Computed values

We ran HSE06 on r2SCAN geometries on a Zn atom (bonded to 3 O at 1.87 to 1.91 Å) in low-density a-InGaZnO4 (ρ = 4.75 g/cm³) (pristine structure from quench run 2) (remark: such values missed their lab check; a learned potential made the glass) and found that its ⁶⁷Zn C_Q is 56.0 MHz.